First-principles data

LC-ωPBE-D3(BJ)/SMD//B3LYP-D4 gives the aqueous cleavage of the Si-H bond of Si(SiH3)3-H (a cluster model of silicon) by OH⁻ with N(CH3)4⁺ (with 3 extra water molecules treated explicitly, 1 mol L⁻¹ preassembled etchant, via an associative pathway) (remark: this method missed its lab check) a Gibbs energy of the reactant complex relative to the separated reactants (25 °C) of 24.0 kJ/mol, a Gibbs energy of the first transition state relative to the separated reactants (Si-O forms, 25 °C) of 55.2 kJ/mol, a Gibbs energy of the first intermediate relative to the separated reactants (adduct, 25 °C) of 39.7 kJ/mol, a Gibbs energy of the second intermediate relative to the separated reactants (with the bond broken and a new group on the center, 25 °C) of 78.1 kJ/mol, a Gibbs energy of the third transition state relative to the separated reactants (2 H transfers, 25 °C) of 80.4 kJ/mol and a Gibbs energy of the product complex relative to the separated reactants (25 °C) of -53.0 kJ/mol.
DFT-r2SCAN gives an O atom (bonded to 1 Ga and 3 Zn; 3.73 Å from the defect) at an O vacancy (charge 0; the missing O was bonded to 2 In and 1 Ga; nearest metals Ga at 1.2 Å, In at 1.8 Å, In at 2.6 Å, Ga at 3.3 Å and Zn at 3.6 Å) in low-density non-crystalline InGaZnO4 (mass density 5.53 g/cm³) (remark: such values missed their lab check; a learned potential made the glass) a quadrupole coupling C_Q of ¹⁷O of 2.54 MHz and a field-gradient asymmetry η of 0.26.